Q: What does r²SCAN give for YV$_{5}$Co$_{3}$ (R$\bar{3}$m)?
A: The volume is 14.7 Å³ per atom.

Task: estimate the r²SCAN result for CoPtBe$_{2}$ (Fm$\bar{3}$m).
Answer: magnetic moment 0.00 μB per atom

Q: What does r2SCAN+U give for wolframite-type NiWO$_{4}$?
A: The density is 7.91 g/cm³ and the energy above competing phases is -62 meV/atom.

Q: What does r2SCAN+rVV10 give for the (001) CuGa$_{3}$P$_{2}$S$_{2}$ surface (P$\bar{4}$m2) (remark: may be polar)?
A: The surface energy is 1.41 J/m².

Task: estimate the r2SCAN+U result for CaCu3Ni2W2O12 (Pn-3).
Answer: shear modulus 95 GPa and Young's modulus 244 GPa

Q: What does r2SCAN+U+rVV10 give for CuSiO3 (Pmma) (remark: not an altermagnet, but too close in energy to one to be ranked)?
A: The spin polarisation of a current along its best direction is 0.00 %, the largest altermagnetic splitting is 0.00 eV and the mean altermagnetic splitting is 0.000 eV.

Q: What does r2SCAN+rVV10 give for VMoS4F (C2/m) (remark: the magnetic order is undecided)?
A: The magnetic moment is 0.16 μB per atom.

Task: estimate the r2SCAN+rVV10 result for LaAg$_{3}$SnO$_{5}$ (P2$_{1}$/c).
Answer: density 7.51 g/cm³, energy above competing phases 53 meV/atom and cohesive energy 4.75 eV/atom

Q: What does r2SCAN+rVV10 give for Al2Te2S (Cc)?
A: The density is 3.89 g/cm³, the energy above competing phases is 51 meV/atom and the cohesive energy is 3.84 eV/atom.

Task: estimate the r2SCAN+U+rVV10 result for NiFe$_{2}$Cl$_{6}$ (P2/m).
Answer: magnetic moment 0.00 μB per atom

Task: estimate the r²SCAN result for Nb3Mo (Fm-3m).
Answer: density 9.00 g/cm³, energy above competing phases 21 meV/atom, cohesive energy 6.29 eV/atom and states at Fermi level 1.08 per eV per atom

Task: estimate the r²SCAN result for W$_{2}$MoN$_{5}$ (P31m).
Answer: magnetic moment 0.00 μB per atom